DFT results

With RPBE, we obtain for C diffusion along the coincidence interface of Cu(111) with O-terminated α-quartz SiO2(0001) (matched at 4:1 surface cells, rotated by 0°, SiO2 strained by 2.8% and 2.8%) (remark: the same calculation in r2SCAN missed its lab check; an idealized interface) an energy of the substitutional C above the most stable state of C there of 0.00 eV and an energy of the interstitial C above the most stable state of C there of 0.48 eV. With RPBE, we obtain for interphase-boundary diffusion of C along coincidence-matched Cu(111)/Al-terminated α-Al₂O₃(0001) (13:4 surface unit cells, twist angle 13.9°, in-plane strain in Al₂O₃ of -4.2% and -4.2%) (remark: the same calculation in r2SCAN missed its lab check; an idealized interface; the cell's two interfaces act on each other across the thin layer) an energy of the substitutional C above the most stable state of C there of 0.21 eV and an energy of the interstitial C above the most stable state of C there of 0.00 eV.